Calculated properties

| formula | symmetry | system | theory | remark | result |
|---|---|---|---|---|---|
| ordered Ga₀.₁₂₅Al₀.₈₇₅N | Cm, monoclinic | gold incorporated on the aluminum sublattice, atomically ordered alloy, substitution at the 2a Wyckoff site, 4 neighbouring N atoms, average site–N distance 1.90 Å | r2SCAN | - | nearest-neighbor Au-N distance (charge state +2) 2.06 Å; distance of the Au atom from the lattice site, charge +2 0.02 Å; nearest-neighbor Au-N distance (charge state +1) 2.13 Å; distance of the Au atom from the lattice site, charge +1 0.03 Å; nearest-neighbor Au-N distance (charge state 0) 2.14 Å; distance of the Au atom from the lattice site, charge 0 0.04 Å |
| In-for-Ti substitution in amorphous Ti₄₂C₁₇N₄₁ | - | mean across local environments, one per site | r2SCAN | not checked against measurements; a learned potential made the glass; some hops differ from the host atom's; sites were chosen for an easy hop of the host's atom | solute–vacancy binding energy for an adjacent Ti vacancy (positive = attraction) 0.47 eV |
| Rh | Fm3̄m, cubic | vacancy-mediated migration of beryllium, replacing rhodium, with a rhodium-site vacancy as its partner | r2SCAN | this method missed its lab check on differences between solutes | activation energy for diffusion including vacancy formation, thermal equilibrium vacancies 3.03 eV; Ea for diffusion at constant cv 1.18 eV |
| surface reaction CoI₂_ads → CoI_ads + I_ads on CoSi₂(110), Co/Si termination | - | - | rev-vdW-DF2 | DFT didn't follow the whole path | Co–I distance in the transition state, breaking bond 2.76 Å; rigid-slab imaginary frequency at the first-order saddle point, given as a positive number 56 1/cm; net Bader charge on the adsorbate in the activated complex -0.43 e; ZPE correction to Ea,fwd -0.01 eV |
| Ga_Hf defect near the interface between amorphous HfO₂ and the amorphous In₃GaZn₂O₈ beneath it | - | distance to interface 2 = 1.2 Å, in a-HfO₂, O coordination number 6 | HISS | one site in one model; involves a charge at which the stack's own anions bond to each other; the same calculation in HSE06 missed its lab check | effective U for charge state 0 -1.01 eV |
| reaction SiH₂I₂* → SiH₂I* + I* on Si-terminated TaSi₂(101̄2) precovered with 6.5 I per nm² | - | simulation cell of 1.53 nm² in the surface plane | optB88-vdW//rev-vdW-DF2 | the same calculation in rev-vdW-DF2 missed its lab check on clean surfaces' barriers; the surface itself rearranges; the layer rearranges into a higher form than its reference, and a lower one may exist; the barrier may be far too high, as the path may not begin at the reactant's lowest pose; the search may have missed a lower arrangement of the layer | reverse activation energy relative to the separately adsorbed products 0.80 eV |
| (001)-oriented monoclinic ZrO₂ after surface hydroxylation (7.5 × 10¹⁴ OH/cm² in bridging sites) | - | C atom (in C5H7O2; bonded to H and 2 C) of reacted acetylacetone (enol) (split into C5H7O2 (on Zr) and H (on O)), at a coverage of 0.93/nm² | HSE06 ΔSCF on r²SCAN+rVV10 geometries | not checked against measurements; other products may be lower | C 1s binding energy shift relative to C bonded to H and 2 C in gas-phase acetylacetone -1.18 eV |
| wurtzite Al₀.₆₇Sc₀.₃₃N co-doped with Zn (8.33% of cation sites) and Si (8.33% of cation sites) | - | fully relaxed, one Al₂₄Sc₁₆Si₄Zn₄N₄₈ SQS, lowest unconstrained polarization switching pathway found for 48 f.u. | r²SCAN+rVV10 | - | volume per cation at the transition state 23.26 Å3; c/a ratio in the transition-state geometry 1.523; computed energy gap (at the transition state) 2.66 eV |
| a-Ga-Zn-O (cation ratio Ga:Zn = 5:1) | - | Ga atom (bonded to 4 O; to 5 O without the defect; 2.42 Å from the defect) at an O vacancy (charge +2; the missing O was bonded to 2 Ga and 2 Zn; nearest metals Ga at 2.2 Å, Ga at 2.4 Å, Zn at 2.5 Å, Zn at 2.8 Å and Ga at 3.4 Å) | r2SCAN | such values missed their lab check; a learned potential made the glass | ⁷¹Ga QCC (C_Q) 24.5 MHz; quadrupolar asymmetry parameter ηQ 0.76 |
| a-In-Ga-O (cation ratio In:Ga = 1:1) | - | O atom (bonded to 1 In and 2 Ga; 2.02 Å from the defect) at interstitial H (charge +1; as a hydroxyl; nearest metals In at 2.5 Å, Ga at 2.7 Å, In at 2.7 Å, In at 2.8 Å and Ga at 2.9 Å) | HSE06 on r²SCAN geometries | such values missed their lab check; a learned potential made the glass | C_Q(¹⁷O) 4.30 MHz |
| the reaction SiH2I2* → SiH2I* + I* on Si-terminated C54-TiSi2(111) precovered with 4.4 CH3CH(CH3)O per nm² | - | 1.36 nm² cell | rev-vdW-DF2 | this method missed its lab check on clean surfaces' barriers; the layer has a lower arrangement that the search missed; the surface itself rearranges; counts from the reactant's rearranged layer; the top may be too high, as its layer is in a higher form than the reactant's; the search may have missed a lower arrangement of the layer; getting through the layer probably has a higher barrier; no saddle, and the path may rise further | barrier along the proposed path, relative to the gas-phase reactant 0.88 eV |
| polar orthorhombic (Pca21) Hf₀.₅Zr₀.₅O₂ with Sc on 6.25% of the cation sites and W on 3.12% of the cation sites | - | zero stress, single Zr₁₅Hf₁₄Sc₂WO₆₄ SQS, homogeneous polarization switching via Pbcm, O ions crossing the cation planes | PBEsol | not checked against measurements | polarisation switching barrier 151.1 meV per formula unit; energy of the switched state relative to the initial state, with the dopant sites unchanged 2.3 meV per formula unit; spontaneous polarization Ps (half the switched charge along c) 67.8 μC/cm2 |
| Mo diffusion along the coincidence interface of Ru(0001) with β-Si3N4(0001) | - | periodic interface cell with 25:3 surface cells, 30° between the lattices, Si₃N₄ strain 2.6% × 2.6% | PBEsol | the same calculation in r2SCAN missed its lab check; an idealized interface | energy of substitutional Mo above the most favourable Mo configuration there 0.00 eV; energy of the Mo–vacancy pair on the Ru lattice sites above the Mo ground-state configuration there 1.18 eV; Mo interstitial(cy) energy relative to the Mo ground-state configuration there 1.73 eV |
| exchange reaction HfI₄(g) + TiCl₄(g) → HfClI₃(g) + TiCl₃I(g) | - | - | ωB97X-D3(BJ) | - | bond length r(Hf–I) (reactant 1, reacting bond) 2.64 Å; Hf–I Mayer bond order in the first reactant (reacting bond) 1.26; q_Hirshfeld(Hf) in the first reactant 0.39 e; Ti–Cl bond length (reacting bond, second reactant) 2.16 Å; Ti-Cl Mayer BO (reacting bond, reactant 2) 1.20; Hirshfeld charge on Ti in the second reactant 0.42 e |
| VSi2 | P6222 | F trapped at a vacancy of Si, F next to 2 V and 4 Si, including the vacancy's formation, F taken from F2 gas, removed Si referred to the pure element | RPBE on rescaled r²SCAN geometries | not checked against measurements | solution energy E_sol excluding zero-point energy 0.89 eV; solution energy including r2SCAN zero-point energy 0.91 eV |
| monolayer of MoS2, then modified (added O: 11.5 per nm²) | - | recoil ejection of SO2 from the surface, kick along the outward normal to the group SO2 as a whole, which has 2 S-O bonds to the surface and whose S lies 3.55 Å below the highest atom, 1.40 nm² cell at 0 K, one trajectory after a recoil of 2.747 eV | r²SCAN molecular dynamics | may be off, as the trajectory didn't conserve energy well | angle between the SO₃ velocity and the surface normal at the moment of escape 35 deg; lateral kinetic energy of SO₃ as it clears the surface 0.08 eV; internal (rotational + vibrational) kinetic energy of the ejected SO₃ as it comes clear 0.17 eV; kinetic energy in the slab upon escape of the SO₃ species 0.56 eV; Δr_max of the slab atoms as the ejected SO₃ comes clear 1.61 Å |
| breaking of the Ge-O bond in a cluster model of GeO, Ge(OH)-OGeOH, on reaction with OH⁻ in the aqueous phase | - | with 3 extra explicit water molecules and 1 M etchant, via an associative route other than the lowest route identified | LC-ωPBE-D3(BJ)/SMD//B3LYP-D4 | this method missed its lab check; rough, as a constrained structure stands in for a saddle | Gibbs free energy barrier at 25 °C (largest rise from the reactants or any preceding minimum) 81.5 kJ mol⁻¹ |
| bare (111)-oriented Ir | - | band of the Mo-O stretch of O bonded to Mo (one mode per cell) at the reacting site after the step MoO2Cl* → MoO2* + Cl* (earlier: MoO2Cl2 dissociates at its bond to Cl), lateral cell size 1.0 nm² | r²SCAN+rVV10 | such values missed their lab check in r2SCAN+rVV10; the product may have lower forms | ω_harm 978 1/cm |
| wurtzite Al₀.₆₇Sc₀.₃₃N(0001) film sandwiched between two Mo(110) electrodes under short-circuit boundary conditions | - | 8 cation planes thick, ordered alloy with zigzag chains of the rarer cation, bcc Mo strained to fit the film, abrupt single-domain model, with Pt in place of the metal of the electrode's first plane at its top interface, polarized away from the top interface | PBEsol on r²SCAN+rVV10 geometries | not checked against measurements; an electrode reconstructed | out-of-plane electric field Ez inside the film (negative if antiparallel to P) -2.8 MV/cm |
| N on O's site in amorphous In-Ga-Zn oxide (In:Ga:Zn = 2:2:1) | - | at an O site originally bonded to Ga at 1.86 Å, Ga at 1.92 Å, In at 2.17 Å | r2SCAN | a learned potential made the glass; not checked against measurements, and a related check on crystals missed; the RPA puts such levels lower in energy; one site in one model | E_CBM - E(+/−) 0.71 eV |
| a-In-Ga-O (cation ratio In:Ga = 1:5) | - | Ga atom (with a share of the trapped electrons; neighbours O at 1.91, 1.94, 2.09 and 2.25 Å; nearest metal Ga at 2.65 Å; 1.48 Å from the defect) at an O vacancy (charge 0; the missing O was bonded to 3 Ga; nearest metals Ga at 1.5 Å, Ga at 1.6 Å, Ga at 2.1 Å, Ga at 3.3 Å and Ga at 3.4 Å) | r²SCAN ΔSCF | not checked against measurements; a learned potential made the glass | Ga 2p chemical shift in binding energy, referenced to the average of all Ga sites in the defect-free film 0.00 eV |
| inward diffusion of N at the Al-terminated γ-TiAl(110) surface | - | indices of the four-atom cell, 1.5 N atoms/nm², from its most stable site up to 2.15 Å deep to that 2.15 to 5 Å deep | BEEF-vdW on rescaled rev-vdW-DF2 geometries | not checked against measurements | overall energy barrier without zero-point correction 2.33 eV |
| amorphous In-Ga-Zn oxide (In:Ga:Zn = 2:1:3) | - | In atom (neighbours O at 2.05, 2.05, 2.15, 2.24 and 2.28 Å; nearest metal Zn at 3.06 Å), defect-free, quenched sample 4 | HSE06 ΔSCF on r²SCAN geometries | not checked against measurements; a learned potential made the glass | In 3d chemical shift in binding energy, referenced to the average of all In sites in the defect-free film 0.16 eV |
| reaction Mo(CH2CHCH2)Cp(CO)2* → Mo(CH2CHCH)Cp(CO)2* + H* on Mo(110) precovered with 9.1 CO per nm² | - | simulation cell of 1.75 nm² in the surface plane | harmonic transition-state theory on RPBE//rev-vdW-DF2 | any barrier to entering the layer is left out; may be too fast, as any rise to the separated fragments isn't counted | log10 of the reactive sticking coefficient at 300 °C, neglecting site blocking by the layer -22.7 |